According to DFT (PBEsol), the band of the Si-O stretch of OH bonded to Si (mixed with the bend of OH bonded to Si; motion of the slab's own bonds; the lower in wavenumber of 2 such; 2 modes per cell) at the reacting site before the step O-SiMe3* + SiH(NMe2)3 → O-SiH(NMe2)2* + SiMe3(NMe2) (earlier: SiMe3(NMe2) binds at O-H and loses NMe2 as HNMe2) on α-cristobalite SiO2(101) with 4.9 single silanols per nm² (1.6 nm² cell) (remark: not checked against measurements) has an IR intensity per cell with the field normal to the surface of 160 km/mol.